## PtAlGe (space group F-43m), on the lattice of PtAlSn
PET-OMAD-S (machine-learned potential) results
softest optical mode frequency at q = 0 (negative if unstable): 119.7 cm-1

## TiW2Mo2C5 (space group P3m1)
HISS results
mean density of states in a window of roughly ±0.2 eV centred on EF: 0.218 states/eV per atom
spin polarization near EF: 32.02 %
largest atomic spin magnetic moment: 0.345 μB

## Heusler MnRh2Sn
DFT-r2SCAN results
mean density of states in a window of roughly ±0.2 eV centred on EF: 0.296 states/eV per atom
mean Fermi speed: 6.257 10⁵ m/s
spin polarization near EF: 59.45 %
largest atomic spin magnetic moment: 4.093 μB

## V2CuS4 (space group Imm2), at 10 GPa
DFT-PBEsol results
atomic volume: 14.5 Å^3/atom

## RbBiIn2Cl6 (space group R3)
DFT-HSE06 results
theoretical direct band gap: 3.979 eV
orientationally averaged effective hole mass (harmonic average): 2.677 m0
Voigt–Reuss–Hill shear modulus: 1.94 GPa
aggregate Young's modulus Y (VRH): 5.52 GPa
stiffness matrix element C11: 17.81 GPa
stiffness matrix element C12: 15.09 GPa

## orthorhombic GdScO3, uniaxial strain ε = -2% along [001]
DFT-HSE06 results
theoretical bandgap energy: 6.23 eV

## MgCd3S3Se (space group P3m1), at 1 GPa
DFT-PBEsol results
theoretical bandgap energy: 1.02 eV

## Sc4NS3 (space group Cmmm)
PET-MAD-S 1.6 (machine-learned potential) results
ΔEf: -2.10 eV/atom

## Sr2RhZn (space group R3m)
DFT-r2SCAN results
ρ(300 K): 16.6 μΩ·cm

## 15R-ZnS (space group R3m), biaxially strained by +0.8% in the (0001) plane
AM05+U results
theoretical direct band gap: 2.652 eV
experiment: unstrained ZnS (sphalerite, F-43m): band gap = 3.6 eV

## MgNb2Ir3 (space group P4/mmm)
WC results
mean density of states in a window of roughly ±0.2 eV centred on EF: 0.804 states/eV per atom

## ZrTiSe2Te2 (space group P2/m)
r²SCAN+D3(BJ) results
atomic volume: 26.6 Å^3/atom